formula & case & theory & remark & ⁷Li Fermi contact coupling A$_{iso}$ [MHz] & anisotropic ⁷Li hyperfine constant b (A∥ = a + 2b) [MHz] & ⁷Li quadrupole coupling constant (QCC) [MHz] & integrated spin magnetization in the atom's Voronoi volume [electrons] \\
\hline
wurtzite gallium nitride & complex of a Li substitutional on Ga and a P substitutional on N (LiGa–PN), charge +1, spin 1/2, about C1 symmetry, nucleus: Li with 3 N at 1.88 to 2.00 Å, 1 P at 2.28 Å and 3 Ga at 2.49 to 2.72 Å, part of the defect, 2.28 Å from the atom with the most spin & PBEsol on HSE06 geometries & this charge is never the stable one & 13.9 & 0.83 & -0.39 & 0.021 \\